Simulation summary

the reaction 5 TiCl4(g) + 16 Si2Cl6(g) → Ti5Si3(s) + 29 SiCl4(g) was studied in CCSD(T) with measured sublimation enthalpies and rev-vdW-DF2's formation energy of the solid, where its ΔH_298K for the reaction equals -3.37 eV.

the surface reaction Si₂H₆_ads → SiH₃SiH₂_ads + H_ads on Rh(111) with 11.9 × 10¹⁴ cm⁻² of preadsorbed F (1.01 nm² cell) was studied in harmonic transition-state theory on rev-vdW-DF2 (remark: this method missed its lab check on clean surfaces' barriers; the saddle has no imaginary mode on a rigid slab; may be too fast, as any rise to the separated fragments isn't counted; a reactant or product has no intact minimum), where its log10 of the reactive sticking coefficient at 300 °C, neglecting site blocking by the layer equals 0.0.

An ordered monolayer of the phosphonic acid C12H27O3P (R-PO(OH)2 → RPO3H* + H*, R = dodecyl, H* on a surface anion) on clean β-Ga₂O₃(010) (2.91 molecules per nm², 2 per cell) was studied in rev-vdW-DF2 (remark: this kind of calculation missed its lab check; protons moved, so the layer isn't quite the equation's product; includes a rearrangement of the surface), where its adlayer thickness from the outermost atom of the uncoated surface to that of the adsorbates, disregarding hydrogen equals 10.4 Å.

An O atom (bonded to 4 In; 2.82 Å from the defect) at an O vacancy with two H 2.1 and 4.1 Å away (charge +2; as one H on metal and a hydroxyl; the missing O was bonded to 1 In and 2 Ga; the metals nearest to the vacant site are Ga at 2.4 Å, In at 2.5 Å, Ga at 2.6 Å, In at 3.2 Å and In at 3.3 Å) in amorphous In-Ga-Zn-O (In:Ga:Zn = 3:2:1) was studied in HSE06 on r2SCAN geometries (remark: such values missed their lab check; a learned potential made the glass), where its C_Q(¹⁷O) equals 3.25 MHz.

Within PBEsol on r2SCAN geometries, magnesium on the silicon site (Mg(Si)) in Ni₂Si (space group Pnma, #62) (remark: not checked against measurements) is found to have a heat of solution of magnesium (references: bulk Mg and bulk Si) of 1.35 eV.

the AlCl₃F* → AlCl₃* + F* step on Al₃Ta(110) with Al termination and 8.6 F per nm² preadsorbed (1.4 nm² cell) was studied in harmonic transition-state theory on rev-vdW-DF2 (remark: this method missed its lab check on clean surfaces' barriers; the surface itself rearranges; an adsorbed state may be short-lived; only an estimate, as no saddle converged; may be too fast, as any rise to the separated fragments isn't counted), where its base-10 logarithm of the forward reaction rate constant in s⁻¹ at 200 °C equals -5.7, its base-10 logarithm of the forward reaction rate constant in s⁻¹ at 300 °C equals -2.4 and its base-10 logarithm of the forward reaction rate constant in s⁻¹ at 400 °C equals -0.1.

Within HSE06 on r2SCAN+rVV10 geometries, O-doped 2H-MoSe₂ (P63/mmc, 6.25% of Se sites substituted, 2.0×10²¹ cm⁻³) (bulk layered crystal, periodic array of neutral dopants, at the undoped r2SCAN+rVV10 lattice, no spin-orbit coupling) (remark: not checked against measurements) is found to have a doping-induced valence band edge shift (aligned at the host cores) of 0.153 eV, a spectral weight retained by the valence band edge of 84 %, an O character of the VBM of 7.4 %, an EC(doped) − EC(undoped) with the host cores aligned of 0.124 eV, an unfolded spectral weight of the conduction band minimum of 87 % and an O share of the CB edge of 1.1 %.

wurtzite ZnO with Ca on 8.33% of the cation sites ((0001) film at +3% biaxial strain, one quasi-random Zn44Ca4O48 cell, lowest unconstrained path found for polarization reversal in 48 formula units) was studied in HSE06 on r2SCAN+rVV10 geometries (remark: not checked against measurements), where its ferroelectric switching barrier equals 40.5 meV per formula unit.

Within PBEsol on r2SCAN geometries, W migration by the interstitial mechanism in NiSi2 (space group Fm-3m) (remark: not checked against measurements) is found to have a migration energy for three-dimensional diffusion of 5.45 eV and a solution energy at the highest saddle point, relative to bulk W of 6.19 eV.

F on O's site next to Sr on La's site in hexagonal La2O3 (space group P-3m1) (charge +1, spin 1/2, on the O site with 6 La at a mean 2.73 Å, about C1 symmetry, nucleus: La with 7 O at 2.31 to 2.81 Å, 2.81 Å from the atom with the most spin) was studied in DD-PBE0 on HSE06 geometries (remark: a lower, rearranged state exists), where its net spin within the atom's Voronoi cell equals -0.001 electrons.

a free-standing (001) film of 6 cation layers cut from monoclinic (P21/c) HfO2 (2×1 cell, bare, doped with 1 Zr for Hf per 53 Å² cell, dopants in the middle layers) was studied in r2SCAN on r2SCAN+rVV10 geometries (remark: not checked against measurements), where its solution energy (taking up monoclinic ZrO2 and giving off monoclinic HfO2) equals 0.002 eV per Zr and its abs. change in face-to-face E_vac offset (doped vs. undoped) equals 0.01 eV.

Within r2SCAN ΔSCF on r2SCAN+rVV10 geometries, a surface Zn atom (bonded to 3 O; 1.5 Å below the adsorbate-free surface's top heavy atom) beside intact adsorbed Si2H6 on hydroxyl-covered wurtzite-type ZnO(0001) bearing 5.6 bridge-bonded OH groups per square nanometer (coverage 0.92 per nm²) (remark: its lab check passed, but had no case like this; the slab has an unscreened polarization field; the slab's own field lowers the top's lines by roughly 0.2 eV against the substrate's; its calibration, in a metal, may not carry over; at best metastable, as a reacted form is lower; a bond of the surface opens) is found to have an EB(Zn 2p3/2) (adsorbate-free surface E_vac = 0, calibrated to one experimental line) of 1024.56 eV.